tetragonal Ir2FeTi3 (P4/mmm), (101) surface plane, 14.0 Å slab / DFT-LDA (remark: doubtful: it includes the strain energy of another functional's geometry) / E_surf 2.91 J m-2
cubic IrBaNaH6 (F-43m), Mn replacing Ir (Mn_Ir), 1 of 4 replaced / MS0 / net μ_spin per cell 2 μ_B / highest spin moment of any atom 2.074 μ_B
tetragonal Cu4Pd4Pt (I4/mmm), (001) surface plane, 3.7 Å slab / HSE06 hybrid DFT (remark: doubtful: it includes the strain energy of another functional's geometry) / E_surf 1.52 J m-2
monoclinic Ga5P4Sb (Cm), (010) surface plane, 7.9 Å slab / GGA-PBEsol / ionisation energy 5.14 eV
monoclinic Al3Sc4N7 (Cm), O replacing N (O_N) (site 4 of 7), 1 of 21 replaced / GGA-PBEsol / theoretical largest Eg near the Fermi energy 0.593 eV / theoretical HOMO-LUMO gap 0.000 eV
Ba2CuTeO6 (I4/mmm) / HSE06 hybrid DFT / theoretical largest Eg near the Fermi energy 2.290 eV / theoretical HOMO-LUMO gap 2.290 eV / highest spin moment of any atom 0.790 μ_B
fcc Fe, substitutional Ge atom (Ge_Fe), 1 of 27 replaced / r²SCAN+rVV10 / N(E) within ~0.4 eV of EF 0.811 states/eV per atom / spin polarization around the Fermi energy -67.62 % / highest spin moment of any atom 2.893 μ_B
In5P4As (I-4), (100) surface, 14.0 Å film / HSE06 hybrid DFT / theoretical Eg^dir 1.755 eV